Benchmark for SrPt2Bi2 (P4/nmm)

Band gap
- calculated, r²SCAN+rVV10: 0.00 eV
- calculated, HSE06: 0.00 eV
- expt.: 0 eV (CaBe2Ge2 type, a metal, no gap)